Simulation summary

When Nd-doped tetragonal (P42/nmc) HfO2 with Nd on 6.25% of cation sites and compensating vacancies on 1.56% of O sites (epitaxially strained to the (001) plane of the polar phase at 0% biaxial strain, in its own lowest-energy orientation, single Hf30Nd2O63 SQS) is calculated with HSE06 on r²SCAN+rVV10 geometries (remark: not checked against measurements; the tetragonal cell is distorted, and is tetragonal only on average; 4f levels left out), the theoretical energy gap (counting any defect levels) is 5.62 eV.

We ran optB88-vdW//rev-vdW-DF2 on the reaction N2H4* → 2 NH2* on Ir(111) precovered with 1.9 hfac per nm² (1.61 nm² cell, hfac: hexafluoroacetylacetonate) (remark: the same calculation in rev-vdW-DF2 missed its lab check on clean surfaces' barriers; the barrier may be too low, as DFT didn't follow the whole path) and found that its activation energy from the adsorbed reactant is 0.48 eV.

When Ag on C's site in C [Fd-3m] (charge -1, spin 1, about C3v symmetry, nucleus: C with 4 C at 1.47 to 1.56 Å, 2.64 Å from the atom with the most spin, mean of 3 alike) is calculated with HSE06, the smallest-magnitude principal value of the ¹³C hyperfine tensor is -8.04 MHz, the ¹³C hyperfine tensor eigenvalue with the second-largest absolute value is -8.89 MHz, the ¹³C hyperfine tensor eigenvalue with the largest absolute value is -9.55 MHz and the core-polarization contribution to the ¹³C isotropic hyperfine coupling constant is 1.01 MHz.

When an Al atom (bonded to 3 N at 1.87 to 1.93 Å; 1.9 Å from the defect's centre; 3.5 Å into the Al0.25Ga0.75N from the interface at the Ga face (0001) of Al0.25Ga0.75N) at an N vacancy (charge 0; spin moment 1 μB; 4.0 Å into the Al0.25Ga0.75N from the interface at the Ga face (0001) of Al0.25Ga0.75N) in a stack of Al2O3 on Al0.25Ga0.75N(0001) is calculated with HSE06 ΔSCF (remark: atoms' shifts narrowly missed their lab check; one small model of the interface; the glass has partly ordered; the mean of any spin-split line; includes a move of the unpaired electrons, which photoemission may not show; the frozen core made Al's shifts 12% off in test molecules), the shift in the aluminum 2p core-electron binding energy from its mean inside the pristine Al0.25Ga0.75N is 0.12 eV.

We ran PBEsol ΔSCF on r²SCAN geometries on La on Hf's site next to interstitial H in HfZrO4 [Pc] (polar orthorhombic phase, Hf and Zr in alternate (001) planes, charge -2, atom: Zr with 7 O at 2.01 to 2.29 Å and 1 H at 2.02 Å, 2.0 Å from the defect) (remark: such values missed their lab check, which had only other elements) and found that its ΔBE(Zr 3d) vs. defect-free bulk is -0.65 eV.

We ran r²SCAN on a pair made of a N interstitial and Ti at the Hf position (N_i–Ti_Hf) in monoclinic HfO2 [P21/c] (charge state -1, at the O site coordinated by 3 Hf at 2.04–2.14 Å) and found that its Bader charge on a single O atom at 0.9 Å from the defect centre is -0.80 e, its Bader charge on a single O atom at 2.2 Å from the defect centre is -1.23 e, its Bader charge on a single O atom at 2.4 Å from the defect centre is -1.32 e, its Bader charge on a single Hf atom at 2.5 Å from the defect centre is 2.61 e, its Bader charge on a single O atom at 2.6 Å from the defect centre is -1.25 e and its Bader charge on a single O atom at 2.7 Å from the defect centre is -1.33 e.

We ran optB86b-vdW on r²SCAN geometries on Fe migration by the vacancy mechanism in ScAl [Pm-3m] (on Sc's site, paired with a vacancy of Sc) (remark: not checked against measurements; activation energies built on it missed their lab check) and found that its 3D migration barrier is 1.43 eV and its highest saddle-point energy for solute jumps, relative to the most stable solute–vacancy pair is 1.43 eV.

When a pair made of a Te substitutional and a Sb substitutional (Te_Si–Sb_Si) in Si-I (lowest-energy structure taken separately for each charge) is calculated with r²SCAN (remark: the pair may not be bound), the (2+/+) double donor level above the valence band is 0.08 eV, the pressure coefficient of the (+2/+1) charge transition level with respect to the valence band edge is -10 meV/GPa and the pressure coefficient of the depth of the (+2/+1) charge transition level below the conduction band edge is -7 meV/GPa.

We ran r²SCAN on an O atom (bonded to 3 In and 1 Ga at 2.07 to 2.19 Å) in amorphous multicomponent oxide with In, Ga and Zn cations in a mole ratio of 1:2:1 (quenched, defect-free, sample ID 7) (remark: such values missed their lab check; a learned potential made the glass) and found that its ¹⁷O C_Q is 2.28 MHz and its electric-field-gradient (EFG) asymmetry η is 0.78.

When B on Al's site next to interstitial H in wurtzite AlN [P63mc] (net spin 0 μB at charge +1 and 1 μB at charge 0) is calculated with r²SCAN (remark: one charge is never the lowest (negative U); such values missed their lab check), the Franck–Condon relaxation energy in charge state +1 after a vertical transition from charge state 0 is 1.23 eV, the electron–phonon coupling strength (Huang–Rhys factor) in charge state +1, from the geometry of charge state 0 is 15, the effective harmonic phonon energy of the q = +1 potential energy curve in the +1/0 configuration coordinate diagram is 79 meV, the Franck–Condon relaxation energy in charge state 0 after a vertical transition from charge state +1 is 0.80 eV, the electron–phonon coupling strength (Huang–Rhys factor) in charge state 0, from the geometry of charge state +1 is 11 and the effective harmonic phonon energy of the q = 0 potential energy curve in the +1/0 configuration coordinate diagram is 69 meV.

When a metal with a share of the trapped electrons at interstitial H (charge -1; with two electrons trapped on metals) in amorphous multicomponent oxide with In, Ga and Zn cations in a mole ratio of 3:1:2 is calculated with LAK ΔSCF on r²SCAN geometries (remark: not checked against measurements; a learned potential made the glass; most sites may ionize in a larger cell; some sites include a lasting rearrangement of the glass; most sites are probably less stable than at charge +1), the 1σ of the Ga 2p CLS (N = 7 sites with Ga as that atom) is 0.28 eV.

We ran binary-encounter-Bethe (BEB) theory on G0W0 levels//ωB97X-D3(BJ) on gaseous GeH3(SH) (name: (sulfanyl)germane) (remark: not checked against measurements) and found that its incident electron energy at maximum ionization cross section is 59 eV.